{"compound": "SrPt2ZnGe", "system": "(100)-oriented slab, about 9 Å thick, orientation given in the ordered crystal's axes, with palladium in place of the outermost platinum", "method": "HSE12s", "calculated E_gap [eV]": 0.0}
{"compound": "Cu2SnTe3", "space_group": "Imm2", "system": "(010) surface, 6.4 Å film", "method": "GGA-PBEsol", "E_vac − E_F [eV]": 4.7}